Simulation summary

PdSnTeSe3 (P21) by r2SCAN meta-GGA -> shortest distance from Pd to its first shell of neighbours 2.450 Å, longest distance from Pd to its first shell of neighbours 2.793 Å
Co3PdNi4 (C2/m) by DFT (PBEsol) -> shortest distance from Pd to its first shell of neighbours 2.519 Å, longest distance from Pd to its first shell of neighbours 2.557 Å
C6H16I2N2Pd (C2/c, No. 15) by r²SCAN+rVV10 -> shortest distance from Pd to its first shell of neighbours 2.136 Å, longest distance from Pd to its first shell of neighbours 2.136 Å